CrSbSe3 (Pnma), Zn substituting for Cr, 1 in 8 by PBEsol+DMFT → largest persistent d-electron local moment in the paramagnet 3.232 μB, maximum equal-time d-shell moment 3.441 μB
SrCuCrAs₂ (I4̄m2), (100) slab, 8.0-Å-thick slab by PBEsol+DMFT → largest persistent d-electron local moment in the paramagnet 3.798 μB, maximum equal-time d-shell moment 3.966 μB
Ti₂WCo₃Ge₃ (Amm2), (010) slab, 10.5-Å-thick slab by PBEsol+DMFT → largest persistent d-electron local moment in the paramagnet 0.676 μB, maximum equal-time d-shell moment 1.624 μB, quasiparticle mass enhancement 1.534
SrCrF₅ (C2/c) by PBEsol+DMFT → largest persistent d-electron local moment in the paramagnet 2.932 μB, maximum equal-time d-shell moment 3.011 μB
Ba₂AlNbO₆ (barium aluminum niobate) (P4/mmm), neutral native Al interstitial, 30-atom supercell by PBEsol+DMFT → largest persistent d-electron local moment in the paramagnet 0.534 μB, maximum equal-time d-shell moment 1.529 μB
NiCu₃ (Pm3̄m) by PBEsol+DMFT → largest persistent d-electron local moment in the paramagnet 0.145 μB, maximum equal-time d-shell moment 0.954 μB, quasiparticle mass enhancement 1.298
Ti₃Pt₃Ge₂Si (P6̄2m) by PBEsol+DMFT → largest persistent d-electron local moment in the paramagnet 0.164 μB, maximum equal-time d-shell moment 1.646 μB, quasiparticle mass enhancement 1.177
CrRh₃ (Pm3̄m), Ga dopant on a Rh site, 1 out of 24 by PBEsol+DMFT → largest persistent d-electron local moment in the paramagnet 1.842 μB, maximum equal-time d-shell moment 2.713 μB
MnGe₂ (I4/mcm), Ga dopant on a Ge site, 1 out of 16 by PBEsol+DMFT → largest persistent d-electron local moment in the paramagnet 1.231 μB, maximum equal-time d-shell moment 2.229 μB
MgMn₂P₂O₈F₂ (P1), neutral F vacancy (next to 2 Mn), 30-atom supercell by PBEsol+DMFT → largest persistent d-electron local moment in the paramagnet 4.845 μB, maximum equal-time d-shell moment 4.860 μB
Hf₃TiV₆Mo₄ (Cm) by PBEsol+DMFT → largest persistent d-electron local moment in the paramagnet 0.741 μB, maximum equal-time d-shell moment 2.043 μB, quasiparticle mass enhancement 1.374
TiV2NbO8 (Pm) by PBEsol+DMFT → largest persistent d-electron local moment in the paramagnet 1.647 μB, maximum equal-time d-shell moment 2.095 μB
CrBr₂ (chromium dibromide) (P4₂/mnm), (001) slab, 9.4-Å-thick slab by PBEsol+DMFT → largest persistent d-electron local moment in the paramagnet 4.041 μB, maximum equal-time d-shell moment 4.102 μB
SrIrRh₂Ga₄ (R3̄m), Ba dopant on a Sr site, 1 out of 4 by PBEsol+DMFT → largest persistent d-electron local moment in the paramagnet 0.040 μB, maximum equal-time d-shell moment 1.160 μB
Ba₂RuO₂Se₂ (C2/m) by PBEsol+DMFT → largest persistent d-electron local moment in the paramagnet 1.745 μB, maximum equal-time d-shell moment 2.147 μB
chalcopyrite magnesium silicon diphosphide, Ti dopant on a Mg site, 1 out of 8 by PBEsol+DMFT → largest persistent d-electron local moment in the paramagnet 1.866 μB, maximum equal-time d-shell moment 2.146 μB